Task: estimate the RPBE result for Ru at the Σ5 (310)[001] symmetric tilt grain boundary in fcc Cu (one solute atom per 0.81 nm²) (remark: only its sign in r2SCAN was checked against measurements).
Answer: Rice-Wang change in the work of separation per solute atom (negative if embrittling) (solute left where the cleavage finds it) 0.84 eV

Q: What does r2SCAN give for P at the (10-12)[1-210] symmetric tilt grain boundary in hcp Ru (one solute atom per 0.69 nm²) (remark: only its sign was checked against measurements)?
A: The Rice-Wang change in the work of separation per solute atom (negative if embrittling) (solute left where the cleavage finds it) is -0.16 eV and the change in the work of separation per area (solute left where the cleavage finds it) is -0.04 J/m².

Task: estimate the r2SCAN result for niobium solute at the Σ3[1-10](111) symmetrical tilt grain boundary in body-centered cubic molybdenum (1 solute atom per 0.69 nm²) (remark: only its sign was checked against measurements).
Answer: Rice-Wang change in the work of separation per solute atom (negative if embrittling) (solute at its most stable site on either fracture surface) -0.04 eV and change in the work of separation per area (solute at its most stable site on either fracture surface) -0.01 J/m²

Q: What does PBEsol give for Ni-site Ti at the [1-10] symmetric tilt Σ3 (112) grain boundary in CsCl-type NiAl (1 solute atom per 0.80 nm²) (remark: not checked against measurements)?
A: The Rice-Wang change in the work of separation per solute atom (negative if embrittling) (solute at its most stable site on either fracture surface) is -0.46 eV.

Q: What does RPBE give for Mo substituting for Al at the (101)[010] symmetric tilt grain boundary in θ-CuAl2 (one solute atom per 0.92 nm²) (remark: not checked against measurements; a lower structure of the clean boundary exists)?
A: The Rice-Wang change in the work of separation per solute atom (negative if embrittling) (solute at its most stable site on either fracture surface) is 0.36 eV.

Q: What does PBEsol give for Ti-doped Σ9 (221)[1-10] symmetric tilt grain boundary of fcc Rh (1 solute atom per 0.87 nm²) (remark: only its sign in r2SCAN was checked against measurements)?
A: The Rice-Wang change in the work of separation per solute atom (negative if embrittling) (solute at its most stable site on either fracture surface) is -0.27 eV.